Computed values

At the r2SCAN with spin-orbit coupling in second variation level, CeCo4Ga in P-6m2, hexagonal shows a r2SCAN m$_{orb}$ at the site with the largest local moment of 0.093 Bohr magnetons. According to r2SCAN with spin-orbit coupling in second variation, Sr3BiMnF5 in P4/nmm has a r2SCAN m$_{orb}$ at the site with the largest local moment of 0.075 Bohr magnetons. At the r2SCAN with spin-orbit coupling in second variation level, orthorhombic TaMnGe in Pnma shows a r2SCAN m$_{orb}$ at the site with the largest local moment of 0.057 Bohr magnetons. At the r2SCAN with spin-orbit coupling in second variation level, tetragonal FeNiPdPt in P4$_2$/mmc shows a r2SCAN m$_{orb}$ at the site with the largest local moment of 0.066 Bohr magnetons. At the r2SCAN with spin-orbit coupling in second variation level, rhombohedral Cu$_2$TcBr$_6$ in R$\bar{3}$ shows a r2SCAN m$_{orb}$ at the site with the largest local moment of 0.013 Bohr magnetons. According to r2SCAN with spin-orbit coupling in second variation, CaMgMnBi2 in P-3m1 has a r2SCAN m$_{orb}$ at the site with the largest local moment of 0.065 Bohr magnetons. At the r2SCAN with spin-orbit coupling in second variation level, hexagonal RbFe$_2$F$_7$ in P$\bar{6}$2m shows a r2SCAN m$_{orb}$ at the site with the largest local moment of 0.009 Bohr magnetons. At the r2SCAN with spin-orbit coupling in second variation level, tetragonal RbCrF$_4$ in P4/mbm shows a r2SCAN m$_{orb}$ at the site with the largest local moment of -0.029 Bohr magnetons. According to r2SCAN with spin-orbit coupling in second variation, monoclinic Li$_2$TcI$_6$ in C2/m has a r2SCAN m$_{orb}$ at the site with the largest local moment of 0.086 Bohr magnetons. According to r2SCAN with spin-orbit coupling in second variation, monoclinic FeOsCl$_8$ in C2/c has a r2SCAN m$_{orb}$ at the site with the largest local moment of 0.025 Bohr magnetons. At the r2SCAN with spin-orbit coupling in second variation level, C15 TaCo2 in Fd-3m shows a r2SCAN m$_{orb}$ at the site with the largest local moment of 0.099 Bohr magnetons. At the r2SCAN with spin-orbit coupling in second variation level, CrIBr2 in C2/m shows a r2SCAN m$_{orb}$ at the site with the largest local moment of 0.030 Bohr magnetons. According to r2SCAN with spin-orbit coupling in second variation, tetragonal FeNi$_2$Pt in P4/mmm has a r2SCAN m$_{orb}$ at the site with the largest local moment of 0.064 Bohr magnetons. At the r2SCAN with spin-orbit coupling in second variation level, rhombohedral Ca$_3$FeRhO$_6$ in R$\bar{3}$c shows a r2SCAN m$_{orb}$ at the site with the largest local moment of 0.015 Bohr magnetons. At the r2SCAN with spin-orbit coupling in second variation level, hexagonal ThCo$_2$ in P6/mmm shows a r2SCAN m$_{orb}$ at the site with the largest local moment of 0.110 Bohr magnetons. At the r2SCAN with spin-orbit coupling in second variation level, rhombohedral Ba$_3$BiMnF$_5$ in R$\bar{3}$m shows a r2SCAN m$_{orb}$ at the site with the largest local moment of 0.057 Bohr magnetons.